Computed values

Within r²SCAN, CuNdGe (I41md) is found to have a formation energy of -0.70 eV per atom. Within r²SCAN, a (0001)-oriented surface of TaBe3N3 (P63/mmc) is found to have a surface energy of 1.62 J/m2. TlLiF4 (P63mc) was studied in r²SCAN, where its formation energy equals -2.30 eV per atom. Within GGA-PBEsol, a (110)-oriented surface of V11Se16 (P-1) is found to have a vacuum work function of 4.78 eV. Hg2Os2Zr3 (R3) was studied in r²SCAN, where its crystallographic density D_x equals 13.07 g/cm³, its E_compound − E_competing phases equals 177 meV/atom, its cohesive energy of the solid equals 5.11 eV per atom and its N(E_F) equals 0.44 per eV per atom. BaZnO2 (barium zincate) (P3121) was studied in GGA-PBEsol, where its shear elastic modulus equals 34 GPa and its Young's modulus (Y) equals 92 GPa. Within r²SCAN, a (010)-oriented surface of InAgGeS4 (Pna21) is found to have a surface energy of 0.33 J/m2. Pd16Sc6Si7 (Fm-3m) was studied in r²SCAN, where its B_0 equals 136 GPa. A (001)-oriented surface of GaOsMo5Si (P4mm) was studied in r²SCAN, where its r²SCAN adsorption energy E_ads of molecularly adsorbed H2O equals -0.84 eV. Li53N18H (P3m1) was studied in HSE, where its net magnetization equals 0.00 Bohr magnetons per atom. Within r²SCAN, Ag2Pt (Immm) is found to have a B_0 of 148 GPa. Within r²SCAN, a (010)-oriented surface of NiCu2Ge (Pmmn) (spin polarisation off) is found to have a vacuum work function of 4.87 eV. CuGeAsS (Pca21) was studied in r²SCAN, where its crystallographic density D_x equals 5.03 g/cm³, its E_compound − E_competing phases equals 21 meV/atom and its cohesive energy of the solid equals 3.64 eV per atom. Cu5Sm2Ba4SbO14 (P4/mbm) was studied in r²SCAN (remark: 4f moments left out), where its net magnetization equals 0.00 Bohr magnetons per atom. Within r²SCAN+rVV10, V2Te3 (C2/m) is found to have a crystallographic density D_x of 6.56 g/cm³, an E_compound − E_competing phases of 37 meV/atom, a cohesive energy of the solid of 4.02 eV per atom and a N(E_F) of 0.41 per eV per atom. Within r²SCAN, CaGa2O4 (calcium gallate) (Fd-3m) is found to have a net magnetization of 0.00 Bohr magnetons per atom. Cd2Nb2O7 (cadmium pyroniobate) (I-42d) was studied in HSEsol, where its net magnetization equals 0.00 Bohr magnetons per atom. GaInS3 (Cmc21) was studied in r²SCAN+rVV10, where its crystallographic density D_x equals 4.18 g/cm³, its E_compound − E_competing phases equals -9 meV/atom and its cohesive energy of the solid equals 3.78 eV per atom. Mo7Ta16CrO48 (P1) was studied in r²SCAN+U (remark: the magnetic order is undecided), where its largest atomic magnetic moment equals 3.17 μB, its saturation magnetization equals 0.00 T and its energy by which FM order is favored over the best competing order equals -10.9 meV per magnetic atom. Within r²SCAN, the (023) surface of Sc4SiS2 (Cmcm) is found to have a vacuum work function of 3.14 eV. Within r²SCAN, VP2O7 (P-1) is found to have a crystallographic density D_x of 2.97 g/cm³, an E_compound − E_competing phases of -9 meV/atom and a cohesive energy of the solid of 5.56 eV per atom. Within r²SCAN+rVV10, Zn3BaO4 (P3121) is found to have a formation energy of -1.95 eV per atom. A (010)-oriented surface of TcLa15O15Se4S8F (Pm) was studied in r²SCAN, where its surface energy equals 0.71 J/m2. Within HSE, Ag3InF6 (P42/mcm) is found to have a theoretical energy band gap of 2.26 eV.